At the PBEsol level, the band of the Si-O stretch of O bonded to Hf and Si (mixed with the motion of the slab's own bonds; the lower in wavenumber of 2 such; one mode per cell) at the reacting site before the step O-H* + (O)2Hf(C5H5)(NMe2)* → (O)3Hf(C5H5)* + HNMe2 (earlier: HfCp(NMe2)3 binds at O-H and loses NMe2 as HNMe2, then the grafted group loses NMe2 as HNMe2 to another O-H) on a-SiO2 surface at a coverage of 4.1 OH/nm² (1.5 nm² cell) (remark: not checked against measurements; one small patch, and a learned potential made the glass) shows an integrated IR absorption intensity per cell, polarised along the surface normal of 1.3 km/mol.